Computed values

## monoclinic ZrO₂, defect pair of a Cl dopant on an O site and a Mg dopant on a Zr site, charge -2, spin 1/2, on the O site with 3 Zr at a mean 2.09 Å, about C1 symmetry, nucleus: Zr with 7 O at 2.03 to 2.28 Å, 3.98 Å from the atom with the most spin
HSE06 results
remark: hardly checked against measurements for such a metal; much of the isotropic part may be the PAW potential's error; the isotropic part is numerically unsure by about 3 MHz; the orbital term is left out, and may be large; the isotropic part lacks core polarization
A(⁹¹Zr) principal value (smallest in magnitude): 4.61 MHz
zirconium-91 principal hyperfine coupling (intermediate in magnitude): 4.80 MHz
⁹¹Zr hyperfine interaction tensor eigenvalue of greatest magnitude: 7.12 MHz